Simulation summary

## hydroxylated α-Al<sub>2</sub>O<sub>3</sub>(0001) with a bridging OH density of 15.3 nm⁻², band of the bend of OH bonded to two Al (the highest in wavenumber of 4 such; one mode per cell) at the reacting site after the step O-SiMe3* + AlMe3 → O-AlMe2* + SiMe4 (earlier: SiMe3(NMe2) binds at O-H and loses NMe2 as HNMe2), A<sub>cell</sub> = 1.4 nm²
GGA-PBEsol results
remark: such values missed their lab check in r2SCAN+rVV10; the product may have lower forms
harmonic wavenumber: 1024 cm-1

## HfO<sub>2</sub>(-111) (monoclinic, hydroxylated, terminal OH 2.3/nm², bridging OH 2.3/nm²), band of the C-H stretch of CH2 bonded to Al and C (the higher in wavenumber of 2 such; one mode per cell) at the reacting site after the step O-H* + AlEt3 → O-AlEt2* + C2H6, A<sub>cell</sub> = 1.3 nm²
r2SCAN+rVV10 results
remark: such values missed their lab check in r2SCAN+rVV10; the product may have lower forms
harmonic wavenumber: 2994 cm-1
anharmonic wavenumber (Morse estimate): 2856 cm-1
harmonic wavenumber with D in place of H: 2198 cm-1

## (101)-oriented alpha-cristobalite SiO<sub>2</sub> with 4.9 Q3 Si-OH surface sites per nm², band of the Si-O stretch of OH bonded to La and Si (mixed with the motion of the slab's own bonds; the higher in wavenumber of 2 such; one mode per cell) at the reacting site after the step La-O-H* + HfCl4 → La-O-HfCl3* + HCl (earlier: LaCp3 binds at O-H and loses Cp as CpH, then H2O replaces the grafted group's Cp with OH, releasing CpH (twice)), A<sub>cell</sub> = 1.6 nm²
rev-vdW-DF2 results
remark: such values missed their lab check in r2SCAN+rVV10; the product may have lower forms
harmonic wavenumber: 920 cm-1

## Si(110) slab with H atoms on the remaining surface sites, band of the Si-H stretch of SiH bonded to three Si (2 modes per cell) beside the reacting site before the step AsH3(g) → AsH2* + H* (at two bonded surface atoms (bare Ge and bare Ge)), A<sub>cell</sub> = 1.3 nm²
GGA-PBEsol results
harmonic wavenumber (intensity-weighted mean): 2078 cm-1

## bare Mo(110), band of the antisymmetric Mo-O stretch of O bonded to three Mo (the higher in wavenumber of 2 such; one mode per cell) at the reacting site after the step OH* → O* + H* (earlier: OH is adsorbed alone), 1.1 nm² cell
r2SCAN+rVV10 results
remark: such values missed their lab check in r2SCAN+rVV10; the product may have lower forms
harmonic wavenumber: 415 cm-1
harmonic wavenumber with D in place of H: 415 cm-1

## 4H-silicon carbide (P6<sub>3</sub>mc, No. 186), C-on-Si antisite next to a F-on-C substitution, 4H polytype, charge +2, Cs symmetry, local vibrational mode: the 2nd highest of 3, mostly of atoms other than the defect's C and F, in a phonon gap
PBEsol at r2SCAN's lattice results
remark: its lab check passed, but had no case like this
harmonic wavenumber: 674 cm-1

## a-InGaZnO<sub>4</sub> (6.9 OH/nm²), band of the symmetric C-H stretch of CH2 bonded to C and N (2 modes per cell) at the reacting site before the step O-SiH2(NEt2)* + H2O → O-SiH2(OH)* + HNEt2 (earlier: SiH2(NEt2)2 binds at O-H and loses NEt2 as HNEt2), A<sub>cell</sub> = 1.2 nm²
r2SCAN+rVV10 results
remark: such values missed their lab check in r2SCAN+rVV10; one small patch, and a learned potential made the glass
harmonic wavenumber (intensity-weighted mean): 2987 cm-1
anharmonic wavenumber (Morse estimate): 2857 cm-1
harmonic wavenumber with D in place of H: 2177 cm-1

## p(2×2)-O on Ru(0001) at a quarter monolayer in hcp hollows, band of the bend of CH bonded to two C and Ru (the 6th highest in wavenumber of 7 such; 4 modes per cell) at the reacting site after the step RuCp2 → Ru(C5H5)* + C5H5*, A<sub>cell</sub> = 1.0 nm²
rev-vdW-DF2 results
remark: such values missed their lab check in r2SCAN+rVV10; another conformer than in r2SCAN+rVV10; the product may have lower forms
harmonic wavenumber (intensity-weighted mean): 873 cm-1

## cubic gallium(III) arsenide, Se-on-As substitution next to the H interstitial, charge 0, C3v symmetry, local vibrational mode: the 2nd highest of 2, a bend or wag of H across its bond to Ga, 2-fold degenerate
r²SCAN results
harmonic wavenumber: 752 cm-1
harmonic wavenumber (64-site cell, one k-point): 716 cm-1
harmonic wavenumber (D in place of the defect's H): 535 cm-1

## hexagonal lanthana (P-3m1, No. 164), Al-on-La substitution next to the H interstitial, charge +1, C1 but nearly Cs symmetry, local vibrational mode: the 2nd highest of 7, a bend or wag of H across its bond to O
RPBE at r2SCAN's lattice results
harmonic wavenumber: 858 cm-1

## cubic scandia, N-on-O substitution, charge +4, C1 symmetry, local vibrational mode: the highest of 2
r²SCAN results
remark: its lab check passed, but had no case like this
harmonic wavenumber: 1097 cm-1
harmonic wavenumber (¹⁵N in place of ¹⁴N at the defect's N): 1076 cm-1

## wurtzite zinc(II) oxide, N-on-O substitution next to a Zn monovacancy, charge +1, C1 symmetry, local vibrational mode: the 3rd highest of 3, in a phonon gap
HSE06 at r2SCAN's lattice results
remark: its lab check passed, but had no case like this; the defect's name may not fit its relaxed structure
harmonic wavenumber: 304 cm-1

## pristine TiN(100), band of the symmetric Si-C stretch of CH3 bonded to Si (one mode per cell) at the reacting site after the step SiMe3Cl → SiMe3* + Cl*, A<sub>cell</sub> = 1.2 nm²
rev-vdW-DF2 results
remark: such values missed their lab check in r2SCAN+rVV10; the product may have lower forms
harmonic wavenumber: 587 cm-1

## a-Si<sub>3</sub>N<sub>4</sub> with NH<sub>2</sub> and NH surface densities of 4.3 and 4.3 nm⁻², band of the umbrella of CH3 bonded to N (6 modes per cell) at the reacting site after the step N-H* + Hf(NMe2)4 → N-Hf(NMe2)3* + HNMe2, A<sub>cell</sub> = 1.2 nm²
rev-vdW-DF2 results
remark: such values missed their lab check in r2SCAN+rVV10; one small patch, and a learned potential made the glass; the product may have lower forms
harmonic wavenumber (intensity-weighted mean): 1401 cm-1

## uncovered (111) face of rhodium, band of the in-plane vibration of H bonded to three Rh (the lower in wavenumber of 2 such; one mode per cell) at the reacting site after the step SiH2Cl* → SiH2* + Cl* (earlier: SiH2Cl2 dissociates at its bond to Cl), A<sub>cell</sub> = 1.0 nm²
rev-vdW-DF2 results
remark: such values missed their lab check in r2SCAN+rVV10; the product may have lower forms
harmonic wavenumber: 536 cm-1

## hydroxylated monoclinic ZrO<sub>2</sub>(001) (bridging OH density 7.5 nm⁻²), band of the O-H stretch of OH bonded to Hf and two Zr (one mode per cell) at the reacting site after the step O-H* + HfCl4 → O-HfCl3* + HCl, A<sub>cell</sub> = 1.1 nm²
rev-vdW-DF2 results
remark: such values missed their lab check in r2SCAN+rVV10; the product may have lower forms
harmonic wavenumber: 3620 cm-1